{"formula": "GaSe", "case": "Te substituting for Se in a sheet, 1 in 18", "xc": "r²SCAN", "remark": "doubtful", "IP [eV]": 6.02}